Computed values

We ran r2SCAN with HSE06 band edges on O-terminated diamond(001) contacted by PdSn (remark: this method failed its lab check) and found that its Schottky barrier height for electrons is 2.89 eV and its Schottky barrier height for holes is 2.41 eV.
We ran r2SCAN+rVV10 on Ti2O3(0001) (R-3c) deposited on InSe(0001) (P63/mmc) (remark: this method failed a lab check: work of separation) and found that its interface separation energy is 0.41 J m-2.